Computed values

Formula  System  Functional  Remark  Thermodynamic charge-state transition energy (+2/0) measured from the valence band top of 4H-SiC [eV]
C interstitial near the SiO2/4H-SiC(11-20) interface  a-SiO2, distance to interface 2 = 4.6 Å, q = +2: bonds to 1 O + 1 Si, q = -2: bonds to 1 O + 2 Si  r2SCAN  one site in one model; includes a wider rearrangement of the stack; its rebonding leaves an atom further out short of a bond; not converged with the cell's size; the same calculation in HSE06 missed its lab check  0.61